DFT results

Task: estimate the r²SCAN+rVV10 result for the reaction SiH2I2(g) → SiH2I* + I* (dissociative adsorption) at two bonded surface atoms (bare Si and bare Si) on Si(110) surface with its remaining dangling bonds terminated by H (1.25 nm² simulation cell).
Answer: zero-point correction to the adsorption energy before reaction 0.01 eV and zero-point correction to the reaction energy (from the separated reactants to the product) 0.04 eV